First-principles data

According to r2SCAN, the (21-31) surface of Ba2CaPd2 [R-3] has a surface energy of 0.54 J/m2.